First-principles data

DFT-r2SCAN gives a (0 1 0)-oriented surface of monoclinic copper germanate (CuGeO₃) (space group P2₁/c) (10.1 Å slab) an electron affinity χ of 5.96 eV. DFT-PBEsol predicts that a strontium dopant on an yttrium site (Sr_Y) in tetragonal AgCuY (space group I4mm) (1 of 9 replaced) has a ΔE_sub of 1.10 eV. DFT-HSE06 predicts that the (11-20) surface of HgZn3STe3 (space group P3m1) (4.2 Å film) (remark: doubtful: it includes the strain energy of another functional's geometry) has an E_surf of 0.09 J/m². DFT-HSE06 gives a (110)-oriented slab of AlMoRu₂ (approximately 8 Å thick, with Co on the outermost Ru sites) a computed E_gap of 0.00 eV. SevenNet-0 (machine-learned potential) predicts that a (1 0 1)-oriented surface of tetragonal As₄BaCo₆ (space group I4/mmm) (11.2 Å slab) has an E_surf of 1.09 J/m². DFT-HSE06 predicts that trigonal Cd₇MgSSe₇ (space group P3m1) has a computed maximum bandgap in the neighbourhood of the Fermi energy of 1.709 eV and a computed HOMO-LUMO gap of 1.709 eV. DFT-HSE06 predicts that a (1 0 0)-oriented surface of orthorhombic ordered CdSe₀.₂Te₀.₈ (space group Imm2) (9.1 Å slab) has a valence band maximum below the vacuum level of 5.88 eV. DFT-PBEsol gives a (100) film of AgAlO2 (about 11 Å thick, with Cu for the outermost Ag) an electron affinity χ of 4.34 eV. M08-SO predicts that triclinic B₂Ba₂CaS₃Se₃ (space group P1) has a computed E_gap of 4.62 eV. DFT-PBEsol predicts that Bi substituting for Pt (site 5 of 5) in Pt5Se9Te (space group P1) (1 in 10) has a density of states within about 0.4 eV of the Fermi energy of 0.254 states/eV per atom. SevenNet-0 (machine-learned potential) predicts that orthorhombic Pd₅Sn (space group Cmmm) has a bulk modulus B_0 of 161 GPa. r²SCAN-L predicts that a titanium dopant on a chromium site (Ti_Cr) (site 2 of 2) in trigonal CrMo₂N₄W (space group P3m1) (Ti doping level: 25%) has a density of states within about 0.4 eV of the Fermi energy of 0.492 states/eV per atom. DFT-r2SCAN predicts that a copper dopant on a silicon site (Cu_Si) (next to 2 Ge and 8 W) in monoclinic ordered W₅Ge₀.₅Si₂.₅ (space group C2) (1 of 10 replaced) has a density of states within about 0.4 eV of the Fermi energy of 0.487 states/eV per atom. sX-LDA predicts that a (101̄0)-oriented surface of rhombohedral strontium nitride hydride (Sr₂NH) (space group R3̄m) (5.4 Å slab) has a computed lowest direct bandgap of 0.544 eV. optPBE-vdW predicts that a (101̄0)-oriented surface of hexagonal Co₃SiU₂ (space group P6₃/mmc) (4.4 Å slab) (remark: doubtful: it includes the strain energy of another functional's geometry) has an E_surf of 2.18 J/m². DFT-PBEsol predicts that Ga substituting for Pt (next to 8 Fe and 4 Pt) in Fe5Pt3 (space group Cmmm) (1 in 12) has a density of states within about 0.4 eV of the Fermi energy of 0.972 states/eV per atom, a degree of spin polarisation around E_F of -34.41 %, a total spin moment m_s of the cell of 57.05 Bohr magnetons and a largest local spin magnetic moment μ_spin of 2.747 Bohr magnetons. optB88-vdW gives As substituting for Te (site 1 of 6) in Sc2Te3 (space group P-1) (1 in 24) a computed maximum bandgap in the neighbourhood of the Fermi energy of 0.225 eV and a computed HOMO-LUMO gap of 0.000 eV. DFT-r2SCAN predicts that a neutral N vacancy (next to 2 Hf and 3 Zr) in Hf4Zr3N8 (space group C2/m) (30-atom cell) has a density of states within about 0.4 eV of the Fermi energy of 0.225 states/eV per atom. rev-vdW-DF2 gives Br substituting for C in Nb2AlC MAX phase (space group P63/mmc) (1 in 8) a density of states within about 0.4 eV of the Fermi energy of 0.403 states/eV per atom. DFT-PBEsol predicts that a (1 0 0)-oriented surface of monoclinic BCa₃Ir₂ (space group C2/c) (13.4 Å slab) has an E_surf of 1.17 J/m². vdW-DF2 gives a (1 0 0)-oriented surface of monoclinic iron platinum (FePt) (space group C2/m) (13.0 Å slab) a workfunction of 5.02 eV. DFT-HSE06 predicts that KCuCl2 (space group R-3m) has a computed lowest direct bandgap of 5.150 eV. HISS gives the (110) surface of TaNbMoMn (space group P4mm) (8.8 Å film) a computed E_gap of 0.00 eV. r²SCAN+D3(BJ)-ATM+SOC predicts that a neutral yttrium-site vacancy (V_Y) (14-fold site) in hexagonal RuY₈ (space group P6̄2m) (27-atom simulation cell) has a density of states within about 0.4 eV of the Fermi energy of 1.224 states/eV per atom.